DFT results

| Crystal | System | Functional | Remark | Soft-mode fraction of the ionic dielectric constant along b |
|---|---|---|---|---|
| perovskite-phase SrHfO₃ with Ga occupying 1 of the Hf sites and F occupying 1 of the O sites in 8 formula units | lowest arrangement found, stress-free, space group P1, pseudocubic axes a ≤ b ≤ c | DFT (LDA) | the same calculation in r2SCAN+rVV10 missed its lab check | 0.13 |